Computed values

Task: estimate the PET-OMat-S (machine-learned potential) result for Ge3LaPd2 [P6/mmm, hexagonal].
Answer: lowest zone-center optical phonon frequency (negative if imaginary) -31.08 cm^-1

Task: estimate the PET-MAD-S 1.6 (machine-learned potential) result for AgLi2Sb [Cmcm, orthorhombic] (under biaxial strain of +1.6% in the (001) plane).
Answer: lowest zone-center optical phonon frequency (negative if imaginary) 41.26 cm^-1

Task: estimate the r²SCAN result for Al2CoCu [P4/mmm, tetragonal].
Answer: lowest zone-center optical phonon frequency (negative if imaginary) 157.4 cm^-1

Task: estimate the GGA-PBE result for L10 NiCu [P4/mmm].
Answer: lowest zone-center optical phonon frequency (negative if imaginary) 190.5 cm^-1

Task: estimate the SevenNet-l3i5+D3(BJ) (machine-learned potential) result for CdMgO6Sn2 [R3, rhombohedral].
Answer: lowest zone-center optical phonon frequency (negative if imaginary) 114.3 cm^-1

Q: What does PW91 give for L12 AuPd3?
A: The lowest zone-center optical phonon frequency (negative if imaginary) is 110.6 cm^-1.

Q: What does GGA-PBEsol give for RbN3 [P4/mmm]?
A: The lowest zone-center optical phonon frequency (negative if imaginary) is 99.04 cm^-1, the average ε∞ is 2.537, the polarization-averaged long-wavelength refractive index is 1.593 and the ne − no is 0.412.

Q: What does GGA-PBE give for NTeZr2 [Pmm2, orthorhombic]?
A: The lowest zone-center optical phonon frequency (negative if imaginary) is 97.86 cm^-1.